First-principles data

[r²SCAN on HSE06 geometries] β-silicon nitride, pair made of hafnium incorporated on the silicon sublattice and carbon incorporated on the silicon sublattice (Hf_{Si}–C_{Si}), charge -3, spin 1/2, about C1 symmetry, nucleus: N with 1 C at 1.42 Å and 2 Si at 1.70 to 1.72 Å, 1.42 Å from the atom with the most spin: quadrupole coupling eQVzz/h of ¹⁴N = -2.77 MHz, net spin on the atom (in its Voronoi cell) = 0.046 electrons
[DD-PBE0 on HSE06 geometries] monoclinic HfO2 (space group P21/c), C on O's site next to S on O's site, charge +1, spin 1/2, on the O site with 3 Hf at a mean 2.08 Å and the O site with 3 Hf at a mean 2.08 Å, about C1 symmetry, nucleus: Hf with 6 O at 2.04 to 2.23 Å and 1 C at 2.37 Å, 2.37 Å from the atom with the most spin (remark: the isotropic part lacks core polarization): isotropic ¹⁷⁷Hf hyperfine coupling a = 65.2 MHz, axial ¹⁷⁷Hf hyperfine coupling b (A∥ = a + 2b) = 7.61 MHz
[DFT-HSE06] low quartz (silica), pair made of a lithium interstitial and tin incorporated on the silicon sublattice (Li_{i}–Sn_{Si}), charge 0, spin 1/2, about C1 symmetry, nucleus: O with 1 Si at 1.59 Å and 1 Sn at 1.96 Å, 1.96 Å from the atom with the most spin: net p spin on the atom (in its PAW sphere) = 0.080 electrons
[r²SCAN+rVV10] Ge(100)-(2×1), with one OH and one H on each dimer, and every OH on the same side of the row, Cl atom (bonded to Ge of the surface; accepting an H bond from O) of reacted ZrCl4 (split into Cl3HOZr (with OH from the slab, on O) and Cl (on Ge)), coverage 0.78 per nm² (remark: other products may be lower): bond length Cl-Ge (to the surface) = 2.21 Å, hydrogen-bond length from H to its acceptor (accepted from O) = 2.24 Å, height above the adsorbate-free surface's top heavy atom = 0.4 Å
[DFT-HSE06] 4H-SiC (space group P63mc), F on C's site next to vanadium (V, which isn't a vacancy) on Si's site, 4H polytype, charge +1, spin 3/2, on the hexagonal site of C and the quasi-cubic site of Si, about C1 symmetry, nucleus: Si with 4 C at 1.86 to 1.89 Å, 3.12 Å from the atom with the most spin (remark: this charge is never the stable one; a state with opposed spins is lower; the ground state is unsure; the isotropic part lacks core polarization): isotropic ²⁹Si hyperfine coupling a = -12.1 MHz, axial ²⁹Si hyperfine coupling b (A∥ = a + 2b) = -0.61 MHz
[HSE06-D3(BJ)//r²SCAN+rVV10] (2×1)-reconstructed Si(100) carrying one I on every dimer atom, etch step (*Si)2(*SiI)SiI + Br(g) → (*Si)2SiIBr + *SiI• (Br• breaking the Si-Si dimer bond), 1.18 nm² cell (remark: this method missed its lab check on barriers; includes the strain of a crowded layer; semilocal DFT tends to lower or remove radicals' barriers; without the halogen atom's spin-orbit coupling): transition-state energy (relative to the separated reactants) = 0.22 eV
[HISS] oxygen vacancy in amorphous Sn–Zn–O (Sn:Zn = 1:1), mean over sites, Fermi level at the conduction band minimum, against ½O2 (remark: a learned potential made the glass; not checked against measurements): formation energy (charge +2) = 4.24 eV
[DFT-PBEsol] amorphous InGaZnO4 with 6.9 OH/nm², band of the wag of CH2 bonded to C and Zn (mixed with the rock of CH3 bonded to C; one mode per cell) at the reacting site after the step O-H* + ZnEt2 → O-ZnEt* + C2H6, 1.2 nm² cell (remark: such values missed their lab check in r2SCAN+rVV10; one small patch, and a learned potential made the glass; the product may have lower forms): harmonic wavenumber = 1142 cm-1
[rev-vdW-DF2] CH3C(CH2)CH3 on Si-precovered (14.8 nm⁻²), Si-terminated Mo3Si(110), 1.35 nm² cell (remark: this method missed its lab check on clean surfaces; the surface itself rearranges; the layer rearranges into a higher form than its reference, and a lower one may exist; an adsorbed state may be short-lived; the layer has a lower arrangement that the search missed; it binds differently on the clean surface): change in adsorption energy from the clean surface (positive if weaker) = -0.97 eV
[DFT-r2SCAN] Ni2Al3 (space group P-3m1, No. 164), interstitial argon diffusion, at the highest saddle for diffusion in three dimensions, Ar next to 4 Al and 3 Ni, host Ni/Al displaced off the lattice sites: Bader charge of Ar = -0.22 e, Bader volume of Ar = 17.8 Å³
[r²SCAN+rVV10//rev-vdW-DF2] the reaction N2H4* → NH2NH* + H* on Mo(110) precovered with 1.8 CH2CHCHCH2 per nm², 1.12 nm² cell (remark: the same calculation in rev-vdW-DF2 missed its lab check on clean surfaces' barriers; the layer has a lower arrangement that the search missed; any barrier to entering the layer is left out): energy of the transition state relative to the gas-phase reactant = -1.00 eV
[DFT-r2SCAN] excess W atom dissolved in porous OSG (SiCOH) at two methyl groups per three Si, charge +1, mean over cells (remark: not checked against measurements; the glass is a bond-switching model; a saddle is unconfirmed; an electronic state is unsure; a lower path may be missing): barrier to migrate 10 Å from its lowest site = 2.54 eV
[LAK on r²SCAN geometries] amorphous In-Ga-Zn-O (In:Ga:Zn = 10:1:1), O atom (bonded to 2 In, 1 Ga and 1 Zn; 2.96 Å from the defect) at an O vacancy holding one H (charge +1; as H on metal; the missing O was bonded to 2 In and 1 Ga; nearest metals Ga at 2.0 Å, In at 2.3 Å, In at 2.7 Å, Zn at 3.7 Å and Ga at 3.8 Å) (remark: such values missed their lab check; a learned potential made the glass): quadrupole coupling C_Q of ¹⁷O = 1.25 MHz
[DFT-HSE06] an As vacancy near the interface of Al2O3 on Ga-terminated GaAs(001), 1.7 Å into the GaAs from interface 1, the upper cation-terminated (001) face of GaAs against Al2O3, at a site bonded to 4 Ga (remark: one site in one model; one charge is only metastable; the defect moves or rebonds away from this site; includes a wider rearrangement of the stack; a lower state of another sort isn't counted; not converged with the cell's size; this method missed its lab check): vertical level above valence band of GaAs (charge +2 to +1) = 0.12 eV, relaxation energy after the vertical transition (charge +2 to +1) = 0.24 eV, vertical level above valence band of GaAs (charge +1 to +2) = -0.25 eV, relaxation energy after the vertical transition (charge +1 to +2) = 0.13 eV, mass-weighted displacement ΔQ between the charge states (+2/+1) = 2.4 amu^½ Å
[PBEsol ΔSCF on r²SCAN+rVV10 geometries] uncovered (111) face of palladium, Ge atom (in GeH; bonded to H, and to 3 Pd of the surface) of reacted GeH4 (split into GeH (on Pd) and 3 × H (on Pd)), coverage 0.95 per nm² (remark: not checked against measurements; a 3p hole stands in for the 3d one; other products may be lower): core-level Ge 3d5/2 binding-energy shift (relative to Ge bonded to 4 H in gaseous GeH4, after adding the adsorbate-free surface's work function) = -2.17 eV
[r²SCAN+rVV10] bare α-Al2O3(0001), reaction GaEt3 → GaEt2* + Et* (dissociative adsorption), 1.37 nm² cell: length of the new Ga-O bond in the product = 2.00 Å, length of the new C-Al bond in the product = 1.98 Å